Hf₃Zr₃Al₆C₁₀ in P3m1, trigonal, at 10 GPa / DFT (PBE) / mean density of states in a window of roughly ±0.4 eV centred on E_F: 0.087 states/eV per atom
TaNb5N6 in P3m1 / DFT (PBE) / mean density of states in a window of roughly ±0.4 eV centred on E_F: 0.346 states/eV per atom
Ta₃NbS₈ in Pmm2, orthorhombic, +1% biaxial strain in (010), no Poisson relaxation / optB88-vdW (remark: doubtful) / mean density of states in a window of roughly ±0.4 eV centred on E_F: 0.637 states/eV per atom
NbMo₃N₄ in P-6m2, hexagonal, P-6m2-type order, 6% pairs of dissimilar atoms / DFT (PBE) / mean density of states in a window of roughly ±0.4 eV centred on E_F: 0.447 states/eV per atom / E − E(P-3m1 ordering): -0.266 meV atom⁻¹
Sn₄Si₄C₅Ge₃ in P3m1, trigonal, +2.4% (0001) biaxial strain / r2SCAN+rVV10 / mean density of states in a window of roughly ±0.4 eV centred on E_F: 0.145 states/eV per atom
CuGaO₂ in P3m1, trigonal, -1% (0001) biaxial strain / PBE+D3(BJ) / mean density of states in a window of roughly ±0.4 eV centred on E_F: 0.387 states/eV per atom / spin polarization ratio near the Fermi energy: -21.27 % / maximum local spin moment: 0.276 Bohr magnetons
CrCoP in Pnma, orthorhombic / DFT (PBEsol) / mean density of states in a window of roughly ±0.4 eV centred on E_F: 0.996 states/eV per atom / spin polarization ratio near the Fermi energy: 27.47 % / maximum local spin moment: 1.376 Bohr magnetons
Pd₂Se₃S in P2₁, monoclinic / DFT (r2SCAN) / mean density of states in a window of roughly ±0.4 eV centred on E_F: 0.218 states/eV per atom
Ta₃WC₄ in C2/m, monoclinic, C2/m-type order, 46% pairs of dissimilar atoms / RPBE / mean density of states in a window of roughly ±0.4 eV centred on E_F: 0.273 states/eV per atom
Ni₂Mo in P6₃/mmc, hexagonal / RPBE / mean density of states in a window of roughly ±0.4 eV centred on E_F: 1.459 states/eV per atom
IrCoNi2Si8 in P4mm / optB88-vdW / mean density of states in a window of roughly ±0.4 eV centred on E_F: 0.233 states/eV per atom
PbSi₅C₅Sn in P3m1, trigonal, at 2 GPa / vdW-DF-C09 (remark: doubtful) / mean density of states in a window of roughly ±0.4 eV centred on E_F: 0.130 states/eV per atom
hexagonal Laves phase ScFe₂, -3% (10-10) biaxial strain / DFT (PBE) / mean density of states in a window of roughly ±0.4 eV centred on E_F: 0.929 states/eV per atom / spin polarization ratio near the Fermi energy: 3.76 % / maximum local spin moment: 1.460 Bohr magnetons
CuRh2O4 in Fd-3m, +1% biaxial strain in the (001) plane, other dimensions held / DFT (PBEsol) (remark: doubtful) / mean density of states in a window of roughly ±0.4 eV centred on E_F: 0.654 states/eV per atom / spin polarization ratio near the Fermi energy: -26.57 % / elastic strain energy: 2.056 meV atom⁻¹
SbB₇P₈ in P-6m2, hexagonal / PBE+D3(BJ) / mean density of states in a window of roughly ±0.4 eV centred on E_F: 0.199 states/eV per atom
TiTaMoCo₉ in P4mm, tetragonal / DFT (PBE) / mean density of states in a window of roughly ±0.4 eV centred on E_F: 1.005 states/eV per atom